formula; space group; functional; result
CsLi2Bi; Pmmn; DFT (r2SCAN); magnetic moment 0.0 μ_B/atom
UCr4C4; I4/m; DFT (r2SCAN); cell volume per atom 11 Å3/atom
CaLu3Mg2Ga3; Amm2; DFT (r2SCAN); "theoretical density 6.68 g/cc; energy relative to the most stable decomposition products 74 meV per atom; E_coh per atom 3.43 eV/atom; N(EF) 0.23 per eV per atom"
Na2O2; Pnma, no. 62; hybrid DFT (HSE06); calculated minimum direct band gap 4.59 eV
SmThAs2S2; P4mm, no. 99; DFT (PBE); cell volume per atom 22 Å3/atom
AgSbTeO6; P312; AFQMC on cohesion (with the RPA's size correction); "auxiliary-field QMC cohesive energy E_coh 3.78 eV/atom; fraction of the cohesive energy due to electron correlation 61 %"
Li2CoRhS4; C2/c, no. 15; hybrid DFT (HSE06); calculated minimum direct band gap 2.09 eV
Ta2Ni2Ga; P4/mbm, no. 127; DFT (r2SCAN); cell volume per atom 14 Å3/atom